Simulation summary

compound	space group	system	method	mean distance to the nearest neighbour [Å]	mean distance from the Cu site to its first shell of neighbours [Å]
Cu8In2Sb	C2/m	on the lattice of Ag8In2Sb	PBEsol	2.663	2.864